Within r2SCAN+rVV10, Mo(CO)₆ on amorphous HfO₂ with fluorine at 6.7 per nm² (coverage 0.84 per nm², intact) (remark: one small patch, and a learned potential made the glass; the surface is metastable, as it has a lower form) is found to have a min. d(O–Hf), adsorbate O to surface Hf of 2.38 angstrom, a largest adsorption-induced change in Mo-C bond length of -0.057 angstrom and a largest adsorption-induced change in C-O bond length of 0.019 angstrom.